DFT results

Formula  Symmetry  System  Method  Refractive index at 589 nm including excitonic effects  experiment
CaTl2I4  C2/m, No. 12  -  HSE06+BSE  2.546  -
tantalum pentoxide  Pmmn, No. 59  -1.6% biaxial strain in the (100) plane  HSE06+BSE  2.314  unstrained Ta2O5 (phase not stated): refractive index = 2.24 (single crystal, at 514.5 nm)
Sr2ZnO2Br2  C2/m, No. 12  on the lattice of Sr2ZnO2I2  HSE06+BSE  2.028  -
InGaAl3N5  Imm2  -  HSE06+BSE  2.350  -
MgGaAlSeSTe2  P1  +0.5% biaxial strain in the (010) plane  G0W0+BSE  2.713  -
ordered Ga0.5Al0.5N  Pmn2_1, No. 31  -3% biaxial strain in the (001) plane  HSE06+BSE  2.274  -
Sr2CaSe3  P-3m1, No. 164  -  G0W0+BSE  2.372  -
Mg3ZnO4  P4/mmm  -  HSE06+BSE  1.899  -
KRbAl2Se4  Pm, No. 6  -  G0W0+BSE  1.989  -
ZnHfO3  R3c, No. 161  -  HSE06+BSE  2.172  -
MgAl2GeN4  I-42m  -  HSE06+BSE  2.182  -
SiGeN2O  P1, No. 1  -  HSE06+BSE  2.005  -